Simulation summary

Q: What does r2SCAN+rVV10 give for rhombohedral TlLuTe₂ (101̄7) (R3̄m)?
A: The surface energy per unit area is 0.44 J/m^2.